[BEEF-vdW on rescaled rev-vdW-DF2 geometries] one Cl atom filling a single Al vacancy 4.2 Å beneath the Al/Ru-terminated (110) facet of RuAl (remark: the same calculation in rev-vdW-DF2 missed its lab check on pure metals): Cl_Al defect formation energy with chemical potentials fixed by gas-phase HCl minus ½ H2 for Cl and the elemental solid for Al = 5.15 eV
[rev-vdW-DF2] Br substituting for one Si atom at a depth of 0.5 Å in Si-terminated tetragonal MoSi2(112), Br relaxes off the site (remark: this method missed its lab check on pure metals): Br_Si defect formation energy with chemical potentials fixed by gas-phase HBr minus ½ H2 for Br and the elemental solid for Si = -0.53 eV, seg. energy (ref. like site at depth 4.4 Å, negative favors this site) = -4.02 eV